First-principles data

* Cd2Hg8S5Se5 (#1): DFT-r2SCAN cell parameter a 4.284 Å, lattice parameter b 8.582 Å, length of lattice vector c 15.34 Å
* MgSc2Ru4Al (#123): DFT-r2SCAN cell parameter a 4.406 Å, length of lattice vector c 6.249 Å
* Ga2GeO5 (Cmcm): DFT-HSE06 cell parameter a 3.640 Å, lattice parameter b 9.773 Å, length of lattice vector c 9.600 Å, volumetric mass density 5.681 g/cc, average distance from each atom to its closest neighbor 1.869 Å, shortest interatomic distance d_min 1.810 Å; vs lab value: Ga2GeO5 (Pnnm): density 4.98 g/cm³
* Ta4TiWMo10 (#65): DFT-HSE06 heat of formation -0.1 eV per atom
* Ba2PbB6O12 (#148), neutral Ba vacancy defect (Vac_Ba), pure-element reservoirs, 42-atom supercell: DFT-r2SCAN formation energy E_f 8.3 eV
* CdZn2S3 (P31m), (10-10) surface, 11.7 Å film: DFT-HSE06 computed minimum direct band gap 3.146 eV
* CrAl7 (Fm-3m), neutral Al vacancy (next to 10 Al and 2 Cr), 32-atom cell, Al-rich: DFT-HSE06 (remark: doubtful: it includes the strain energy of another functional's geometry) formation energy E_f 0.9 eV
* Ag4Cu (#63), (001) facet, d_slab = 4.0 Å: DFT-r2SCAN average distance from each atom to its closest neighbor 2.653 Å, geometric slab thickness excluding atomic radii 2.268 Å, shortest interatomic distance d_min 2.419 Å
* Ti2Co3Ir2Pt (#12): PBEsol+DMFT largest long-lived d-shell local moment in the paramagnetic state 0.433 μB, largest instantaneous d-shell magnetic moment 1.586 μB, mass enhancement factor 1.539
* Sr2FeNbO6 (#14): DFT-r2SCAN (remark: not the ground state; doubtful) m_e* 0.77 m0
* Ge2ZrF8 (C2/m), sheet, 3 layers: DFT-HSE06 (remark: doubtful) direction-averaged hole mass m_h (harmonic mean) 1.696 m0
* Hf10Ga6N (#162): MACE-MPA-0 (machine-learned potential) average volume per atom 18 Å3/atom